Within PBEsol+DMFT, the (100) face of strontium palladium phosphide (SrPdP) (space group I41md, no. 109) (8.4 Å film) is found to have a largest lasting moment of a d shell in the paramagnet of 0.033 μB, a largest instantaneous moment of a d shell of 0.768 μB and a mass enhancement of the quasiparticles of 1.010.
Within PBEsol+DMFT, a film with its surfaces parallel to the (001) planes of barium cobalt nitride (Ba2CoN2) (about 13 Å thick (on the ordered crystal's own axes), with C for the outermost N) is found to have a largest lasting moment of a d shell in the paramagnet of 1.735 μB and a largest instantaneous moment of a d shell of 2.066 μB.